Compound	Space group	Case	Theory	Remark	Result
orthorhombic B₄V₃	Immm	structure optimized with r2SCAN, axes chosen so that c > b > a	LAK	-	mean Fermi velocity 4.79 ×10⁵ m/s
the gas-phase addition MoO2F2 + H2 → MoH(O)(OH)F2	-	-	r2SCAN-D4//ωB97X-D3(BJ)	not checked against measurements	activation enthalpy at 298 K (from separated reactants, singlet path) 148.0 kJ/mol
amorphous InGaZnO4 of low density (4.75 g/cm³)	-	O atom (bonded to 2 Ga and 1 Zn at 1.83 to 1.99 Å) (the lower in coupling of 2 such), defect-free, quenched sample 4	r2SCAN with semicore states	such values missed their lab check; a learned potential made the glass; the sign means little, as η is near 1	quadrupole coupling C_Q of ¹⁷O 4.11 MHz
amorphous Si3N4 with 4.3 NH2 and 4.3 NH per nm², carrying the product of Ru(dmbd)(CO)3 → Ru(dmbd)(CO)2* + CO	-	reaction Ru(dmbd)(CO)2* + H2 → Ru(dmbd)(CO)2(H2) (which leaves the surface), lateral cell area 1.16 nm², under 10 Pa of gas	transition-state theory on ωB97M-V//r2SCAN+rVV10	not checked against measurements; its edge-sharing tetrahedra may be unusually reactive; one patch of a glass that a learned potential made; the slab has a lower form	Arrhenius activation energy of the reaction from the adsorbed state (250 °C) 1.07 eV; log10 of the rate constant of the reaction from the adsorbed state in s⁻¹ (250 °C) 2.9; log10 of the reverse rate constant in s⁻¹ (250 °C) 7.1; Arrhenius activation energy of desorption of the gaseous product (250 °C) 0.59 eV; log10 of the rate constant of desorption of the gaseous product in s⁻¹ (250 °C) 11.9; log10 of the reaction probability per collision (250 °C) -10.2
the gas-phase reaction WO2(OiPr)2 → WO2(OH)(OiPr) + propene	-	-	CCSD(T)//PBE0-D3(BJ)	not checked against measurements	activation enthalpy at 298 K (one step) 217.1 kJ/mol
amorphous InZnO_x (In/Zn = 1/3)	-	Zn atom (neighbours O at 1.97, 1.98 and 1.99 Å; H at 1.63 Å; nearest metal Zn at 2.87 Å; 1.63 Å from the defect) at interstitial H (charge -1; as H on metal; nearest metals Zn at 1.6 Å, Zn at 1.7 Å, Zn at 2.6 Å, Zn at 2.6 Å and Zn at 2.8 Å)	HSE06 ΔSCF on r2SCAN geometries	not checked against measurements; a learned potential made the glass; usually not the lowest form at this charge; includes a lasting rearrangement of the glass; without the cell's charged background, about 0.2 eV higher per unit of positive charge	core-level Zn 2p binding-energy shift (relative to its element's mean in the defect-free film) 0.32 eV
(0001̄) surface of 4H-SiC with H adsorbed on the remaining sites	-	reaction H(g) + SiH2Cl* → SiH2* + HCl(g) (abstraction by a radical) at a surface C atom, an adjacent carbon terminated by hydrogen, lateral cell area 0.98 nm²	HSE06-D3(BJ)//r2SCAN+rVV10	its k-points omit Γ, so the gap may be too wide	theoretical gap of the thin slab with its surface states (before the step) 3.81 eV; highest occupied level of the slab (before the step, relative to vacuum) -5.22 eV; lowest unoccupied level of the slab (before the step, relative to vacuum) -1.40 eV; theoretical gap of the thin slab with its surface states (at the transition state) 2.35 eV; theoretical gap of the thin slab with its surface states (after the step, with any gaseous product gone) 2.58 eV; highest occupied level of the slab (after the step, with any gaseous product gone, relative to vacuum) -4.95 eV
oxygen vacancy in amorphous indium–gallium–zinc oxide (In:Ga:Zn atomic ratio 1:2:1)	-	number of atoms: 171, sample index: 7	HSE06 + transition-state theory with r2SCAN prefactors	a learned potential made the glass; not checked against measurements	log10 of the defect's diffusivity in cm²/s (at 100 °C, Fermi level at the conduction band minimum, with trapping at charge 0) -25.7; log10 of the defect's diffusivity in cm²/s (at 200 °C, Fermi level at the conduction band minimum, with trapping at charge 0) -20.6; log10 of the defect's diffusivity in cm²/s (at 300 °C, Fermi level at the conduction band minimum, with trapping at charge 0) -17.4; log10 of the defect's diffusivity in cm²/s (at 400 °C, Fermi level at the conduction band minimum, with trapping at charge 0) -15.1